DFT results

With r²SCAN, we obtain for Mg3Zn3SSe2Te3 (space group Pm) a mean electronic relative permittivity of 5.742 and a long-wavelength refractive index (mean over directions) of 2.396.

Calculations on cubic ordered Ta0.5Nb0.5V2 (space group F-43m) (with the lattice vectors of ZrNbV4) with r²SCAN yield a mean distance to the nearest neighbour of 2.700 Å and a mean distance from the Ta site to its 16 nearest neighbours of 3.029 Å.

With PBEsol, we obtain for Sr2Pt2Cd (space group Immm) an electron-phonon coupling constant λ of 0.260 and an electrons' mean free path at 300 K of 12.33 nm.

Calculations on tetragonal AgCsO4Os (space group I-4) with MACE-MPA-0 (machine-learned potential) yield an energy of formation of -1.07 eV/atom.